Calculated properties

Q: What does optB88-vdW give for the (100) surface of CaAg₂SnS₄ (I4̄2m) (12.2 Å film)?
A: The ionization energy is 5.84 eV.

Task: estimate the HISS result for the (112̄0) surface of In₃GaPAs₃ (P3m1) (6.3 Å film).
Answer: ionization energy 5.92 eV

Task: estimate the DFT (LDA) result for a sheet of 2H-WTe2 (P63/mmc) (1 layer).
Answer: ionization energy 5.00 eV

Task: estimate the DFT-PBEsol result for the (110) surface of AlN (P42/mnm) (5.6 Å film).
Answer: ionization energy 6.07 eV
In the lab, AlN (P63mc) shows an ionisation energy of 9.5 eV (air-exposed epitaxial film, unchanged after sputter and anneal, synchrotron ARUPS).

Q: What does mBEEF give for a two-dimensional structure of GaSe?
A: The ionization energy is 6.24 eV.

Q: What does optPBE-vdW give for the (100) surface of RbLi₂F₃ (I4/mmm) (7.7 Å film)?
A: The ionization energy is 7.02 eV.

Task: estimate the r2SCAN+rVV10 result for the (001) surface of TlFeBr₃ (Pnma) (22.6 Å film).
Answer: ionization energy 4.99 eV

Q: What does HSEsol give for a two-dimensional structure of SnInSbTe₄ (R3m) (2 layers) (remark: doubtful)?
A: The ionization energy is 5.48 eV.

Task: estimate the r2SCAN+rVV10 result for the (112̄0) surface of SrIn₂SnO₆ (R3̄) (11.1 Å film).
Answer: ionization energy 6.77 eV

Q: What does DFT (LDA) give for the (001) surface of SC16 GaAs (10.4 Å film)?
A: The ionization energy is 5.00 eV.
In the lab, GaAs (F-43m) shows an ionisation energy of 5.68 eV ((001) face, 4x6 reconstruction, work function plus Fermi level position).

Task: estimate the vdW-DF-cx result for a two-dimensional structure of Pt₄S₃Se₅ (Pm) (2 layers) (remark: doubtful).
Answer: ionization energy 5.26 eV

Q: What does revTPSS give for the (100) surface of KAuTe₂ (P4/mbm) (16.1 Å film)?
A: The ionization energy is 5.18 eV.